DFT results

Q: What does r2SCAN give for Ca3HfZr2N6 (C2/m, no. 12)?
A: The electrons per atom (filled shells, Hf 5d) is 2.0, the band centre from the valence band top (filled shells, Hf 5d) is -2.84 eV, the electrons per atom (filled shells, Zr 4d) is 2.1, the band centre from the valence band top (filled shells, Zr 4d) is -2.83 eV, the electrons per atom (filled shells, N 2p) is 4.4 and the band centre from the valence band top (filled shells, N 2p) is -2.19 eV.

Task: estimate the r2SCAN result for YRuRh2B (P4/mmm, no. 123).
Answer: mean Bader basin volume (Y) 13.2 Å³, mean Bader basin volume (Ru) 17.6 Å³, mean Bader basin volume (Rh) 17.6 Å³ and mean Bader basin volume (B) 6.7 Å³

Task: estimate the r2SCAN result for SrRhGeSi2 (I4mm, no. 107).
Answer: unscreened plasma energy of free electrons 4.15 eV, least unscreened plasma energy over polarisations 4.04 eV, lowest plasmon 15.85 eV, plasmonic quality −ε1/ε2 at 633 nm 0.65, sunlight absorbed by an opaque piece 38 % and daylight through a 10 nm film 38 %

Q: What does r2SCAN give for AgCrZrS4 (Imma, no. 74)?
A: The field gradient Vzz (Zr) is -3.99 ×10²¹ V/m², the field gradient's asymmetry (Zr) is 0.55, the quadrupole coupling size (Zr) is 17.0 MHz and the highest NQR line (Zr) is 4.84 MHz.

Q: What does r2SCAN give for NdMgCu4 (F-43m, no. 216)?
A: The states at the Fermi level is 0.44 per eV per atom.

Q: What does r²SCAN+rVV10 give for C9H7CrNO3 (P-1, no. 2)?
A: The electrons per atom (filled shells, C 2p) is 2.6, the band centre from the valence band top (filled shells, C 2p) is -5.76 eV, the electrons per atom (filled shells, O 2p) is 4.5 and the band centre from the valence band top (filled shells, O 2p) is -6.06 eV.

Q: What does r2SCAN give for LaMg2MnH8 (P-3m1, no. 164)?
A: The energy above hull is 0.0 meV/atom, the cohesive energy is 2.87 eV/atom and the density is 3.77 g/cm³.

Task: estimate the r2SCAN result for MnFe3Al4 (P4/mmm, no. 123).
Answer: volume 13.0 Å³/atom

Q: What does r2SCAN give for CaLa3Ir (P-1, no. 2) (remark: metallic, and in good metals electrons carry most of the heat)?
A: The bulk over shear modulus is 1.69, the longitudinal sound speed is 2.50 km/s, the transverse sound speed is 1.43 km/s, the mean sound speed is 1.59 km/s, the Debye temperature is 143 K and the minimum lattice thermal conductivity is 0.27 W/(m K).

Q: What does r2SCAN give for Cs2NaAu3(CN)6 (P6_3/mmc, no. 194)?
A: The energy above hull is 104 meV/atom, the cohesive energy is 4.98 eV/atom, the density is 4.44 g/cm³ and the formation energy with spin-orbit coupling is -0.140 eV/atom.

Task: estimate the r2SCAN result for Nb2RhPt6 (C2/m).
Answer: elastic constant (C11) 358 GPa, elastic constant (C12) 220 GPa, elastic constant (C13) 199 GPa, elastic constant (C22) 376 GPa, elastic constant (C23) 208 GPa and elastic constant (C33) 362 GPa

Task: estimate the r2SCAN result for CaCoIr2Ga4 (R-3m, no. 166).
Answer: formation energy -0.48 eV/atom